DFT results

1. CCr$_2$NNb$_2$ (P4mm), +1.5% uniaxial strain along [100]: PBE near-Fermi-level density of states (DOS, window half-width ≈ 0.2 eV) 0.428 states/eV per atom, energy relative to the unstrained structure 3.346 meV/atom, longitudinal stress in uniaxial tension (+) or compression (−) 5.992 GPa
2. Mo$_2$Si$_6$W (C222), -4.5% uniaxial strain along [010], other dimensions held: PET-OMAD-S (machine-learned potential) energy relative to the unstrained structure 37.77 meV/atom, longitudinal stress in uniaxial tension (+) or compression (−) -22.13 GPa
3. In$_2$N$_4$ScY (Pmm2), -0.8% uniaxial strain along [100]: mBJ computed minimum direct band gap 2.423 eV
4. Co$_2$Fe$_3$Ni (Cmmm): PBEsol atomic volume 10.9 Å3/atom
5. AuIn$_5$Ni$_2$Pd$_2$ (Pm), -1% biaxial strain in the (001) plane: PBEsol lattice parameter a 5.327 Å, unit cell dimension b 4.348 Å, c 7.807 Å, mass density 10.11 g/cm3, average nearest-neighbor distance ⟨d$_{NN}$⟩ 2.639 Å, distance from nickel to the closest atom in its first coordination shell 2.599 Å
6. Ba2GeO4 (I4/mmm): PBE atomic volume 15.5 Å3/atom
7. Co$_3$Pd$_2$ (R$\bar{3}$m), +1.6% biaxial strain in the (001) plane: MEAM (force field) atomic volume 13.0 Å3/atom
8. Hg$_3$Se$_2$Te (P$\bar{3}$m1): PET-OMat-S (machine-learned potential) atomic volume 26.0 Å3/atom